Computed values

1. Si(100)-(2×1) surface with all dimers doubly occupied by Cl (one per dimer atom), recoil ejection of Si from the surface, surface-normal outward recoil, Si with 4 Si-Si bonds to the surface, 3.15 Å below the topmost atom, lateral cell 1.18 nm², 0 K: r²SCAN+rVV10 on r²SCAN geometries (remark: the same calculation in r2SCAN missed its lab check on differences between elements' cohesive energies) frozen-atom removal energy (to take neutral Si far away with every atom frozen) 9.06 eV